DFT results

According to PBEsol (partly with r²SCAN force constants) + T-matrix and Boltzmann transport, V on Si's site in 4H-SiC (P63mc) (4H polytype, quasi-cubic (k) Si site, charge +1, no free-carrier scattering, 1e20 defects/cm³) (remark: the same calculation in r2SCAN missed its lab check on dopants that give free carriers; from a small supercell, whose images affect the defect strongly) has an average defect scattering rate of 2 THz phonons from mass contrast alone of 0.059 ns⁻¹, an average defect scattering rate of 3 THz phonons from mass contrast alone of 0.34 ns⁻¹, an average defect scattering rate of 4 THz phonons from mass contrast alone of 1.3 ns⁻¹, an average defect scattering rate of 6 THz phonons from mass contrast alone of 15 ns⁻¹, an average defect scattering rate of 8 THz phonons from mass contrast alone of 70 ns⁻¹ and an average defect scattering rate of 12 THz phonons from mass contrast alone of 34 ns⁻¹.

At the transition-state theory on rev-vdW-DF2//r²SCAN+rVV10 level, the etch step (*O)3Si(CH3) + HF(g) → (*O)3SiF + CH4(g) (HF replacing CH3) on hydroxylated (101) face of α-cristobalite (SiO2) bearing 4.9 Q³ silanols per nm² (cell area 1.63 nm²) (remark: r2SCAN+rVV10 missed its lab check on barriers) shows a log₁₀[r(1 Torr, 25 °C)/s⁻¹] for reaction from the gas phase (r per free site) of -22.5, a log₁₀[r(1 Torr, 250 °C)/s⁻¹] for reaction from the gas phase (r per free site) of -11.8, a log₁₀[r(1 Torr, 600 °C)/s⁻¹] for reaction from the gas phase (r per free site) of -6.1, a log₁₀ of the surface reaction rate constant k (s⁻¹) from the adsorbed state at 25 °C of -21.0, a log₁₀ of the surface reaction rate constant k (s⁻¹) from the adsorbed state at 250 °C of -6.6 and a log₁₀ of the surface reaction rate constant k (s⁻¹) from the adsorbed state at 600 °C of 1.1.

According to rev-vdW-DF2 on r²SCAN+rVV10 geometries, one CO molecule in hydrogenated amorphous silicon nitride (SiN:H) with 20% H (modelled as Si44N62H26) (at one cell's bottleneck, centred 1.66 Å from the nearest atom of the undisturbed glass, closest contact C to H 2.24 Å) (remark: not checked against measurements; the glass is a bond-switching model; bonds of the glass change; for the intact gas, which may also react with the glass; the gas reacts beyond the saddle) has an activation energy of permeability (peak of the lowest-barrier path across the glass, gas-phase reference) of 2.52 eV and a migration barrier from the lowest-energy site to the highest saddle point on the most favorable path through the glass of 2.10 eV.

According to ωB97M-V//ωB97X-D3(BJ), the formation of MoH(NH2)I4 from MoI4 and NH3 by gas-phase oxidative addition (remark: this method missed its lab check on activation energies) has an enthalpy barrier at 298 K with respect to the free reactants on the singlet potential energy surface of 168.0 kJ/mol.

At the rev-vdW-DF2 level, the dissociation step *CCHNC → *CHC + *CN on the (100) facet of CoSi terminated by both Co and Si shows a C-N bond length in the transition state (breaking bond) of 2.19 Å, a magnitude of the imaginary frequency at the transition state in the rigid-slab approximation of 253 cm^-1, a Bader charge on the adsorbate in the transition state (net) of -1.51 e and a ZPE correction to Ea,fwd of -0.09 eV.

According to ωB97X-D3(BJ), the gas-phase reaction SiCl3(CH2CH2CH3) + Si(OCH3)(OSiH3)3 → Si(OSiH3)3(OSiCl2(CH2CH2CH3)) + CH3Cl (second reactant: a molecular model of a methoxy group; surface modeled: silica) has a newly formed C–Cl bond distance in product 2 of 1.77 Å, a MBO(C–Cl) for the new bond in the second product of 0.97 and a Hirshfeld atomic charge of C in the second reaction product of -0.08 e.

According to r²SCAN+rVV10, CF4 adsorbed on a free sheet of graphene (coverage 0.77 per nm², intact) has a closest nonbonded contact between adsorbate F and surface C of 3.28 Å and a maximum change in C–F bond length upon adsorption of 0.000 Å.

At the ωB97M-V//ωB97X-D3(BJ) level, the gas-phase dissociative electron attachment e⁻ + SiMe3(OCH2CF3) → SiMe3⁻ + OCH2CF3 (remark: not checked against measurements) shows a thermochemical threshold at 0 K of 4.28 eV.

At the transition-state theory on optB88-vdW//r²SCAN+rVV10 level, the reaction O-H* + Hf(NMe2)4 → O-Hf(NMe2)3* + HNMe2 (Hf(NMe2)4 = tetrakis(dimethylamido)hafnium) at a full inhibitor layer of (diethylamino)trimethylsilane (bound by SiMe3(NEt2) + H* → SiC3H9* + C4H11N; 2.5 per nm²), less one molecule per cell, on a-HfO2 with a surface OH coverage of 6.7 per nm² (supercell area 1.19 nm², p_gas = 10 Pa) (remark: not checked against measurements; from a constrained structure, not a true saddle; includes a rearrangement of the surface; one patch of a glass that a learned potential made; the top may be a constrained point on the way into the layer; with estimated vibrations) shows a log10 of the net rate per site in s⁻¹ at 150 °C, for this reaction in the absence of competing ones of 4.1, a log10 of the net rate per site in s⁻¹ at 250 °C, for this reaction in the absence of competing ones of 3.9 and a log10 of the net rate per site in s⁻¹ at 350 °C, for this reaction in the absence of competing ones of 2.9.

At the HSE06-D3(BJ)//r²SCAN+rVV10 level, the reaction AsH3(g) → AsH2* + H* (dissociative adsorption) at the two atoms of the upper terrace's last dimer (bare Si and bare Si) on clean Si(001)-2×1 with rebonded SB steps (4.73 nm² cell) (remark: r2SCAN+rVV10 missed its lab check on barriers; the steps were kept buckled, though a level form with spins is lower in some methods) shows an Ea from the adsorbed state of 0.59 eV, a ΔE‡ measured from the infinitely separated reactants of -0.42 eV and a reverse activation energy of 2.07 eV.

According to HSE06 on r²SCAN+rVV10 geometries, polar orthorhombic (Pca21) Hf0.5Zr0.5O2 with B on 12.5% of the cation sites and compensating vacancies on 3.12% of the O sites (zero external stress, single Hf14Zr14B4O62 SQS cell, lowest-lying free (unconstrained) switching path found, 32-f.u. cell) has a calculated bandgap energy (at the transition state) of 5.43 eV.

At the one-shot HSE06 on r²SCAN+rVV10 orbitals and geometries level, a free-standing ZrO2 slab (parent phase: monoclinic P21/c, orientation: (111), cation layers: 5) (49 Å² surface cell, 3 HCl added to each of the top and bottom faces) (remark: not checked against measurements; sensitive to the arrangement of H; the k-mesh can miss a band edge) shows a depth of the bulk conduction band minimum below the mean vacuum level of the two faces of 3.76 eV.